Computed values

We ran GGA-PBEsol on the solute element Sb at the (111)-oriented free surface of copper (Fm3̄m) (unreconstructed, with the A step (close-packed, with a square microfacet), on the vicinal (557) surface with terraces 12.4 Å wide, one Sb per 7.6 Å of step, with Sb as an adatom on the terrace, in an hcp hollow) and found that its height relative to the unrelaxed terrace is 1.95 Å and its nearest Sb–Cu separation is 2.50 Å.